At the PET-OMAD-S (machine-learned potential) level, the (100) Ti₅NbN₆ surface (C2/m) (4.5 Å film) shows a surface energy per unit area of 2.95 J/m2.

According to DFT (PBE), the (100) Y₃Ag₂ surface (P4/mbm) (4.2 Å film) has a surface energy per unit area of 1.05 J/m2.